{"compound": "CaMgTe2", "space_group": "R-3m, No. 166", "method": "LDA", "C13 [GPa]": 32.56, "C33 [GPa]": 83.01, "C44 [GPa]": 32.29, "Poisson's ratio ν_H in the Hill approximation": 0.256, "polycrystalline longitudinal sound velocity [km/s]": 4.238, "speed of sound (shear waves, polycrystal) [km/s]": 2.428}
{"compound": "LaBi2O4Br", "space_group": "P4/mmm, No. 123", "system": "uniaxial [100] strain of +1.6%", "method": "HSE06", "calculated min. direct gap [eV]": 2.821}
{"compound": "ZnO", "space_group": "P63mc, No. 186", "system": "+0.5% biaxial strain parallel to (11-20)", "method": "PBEsol", "strain energy E_s [meV per atom]": 0.345, "average in-plane stress (tensile positive) [GPa]": 0.936}
{"compound": "ScGaAl2N4", "space_group": "Pmm2", "method": "vdW-DF2", "m_e* [m0]": 0.71}
{"compound": "GeTe", "space_group": "Pnma", "observed": "GeTe (R3m): formation enthalpy = -7.8 kcal/mol (298 K)", "method": "PET-MAD-S 1.6 (machine-learned potential)", "remark": "doubtful: it includes the strain energy of another functional's geometry", "E_form [eV per atom]": 0.0}
{"compound": "InTiF5", "space_group": "Imm2, No. 44", "method": "r²SCAN", "atomic volume [Å^3/atom]": 19}
{"compound": "Ti2ZrVGe2", "space_group": "P-4m2, No. 115", "method": "r²SCAN+rVV10", "remark": "doubtful: it includes the strain energy of another functional's geometry", "E_form [eV per atom]": -0.5}
{"compound": "Ag2HgGeSSe3", "space_group": "Cm, No. 8", "method": "PET-OMAD-S (machine-learned potential)", "bulk modulus [GPa]": 53}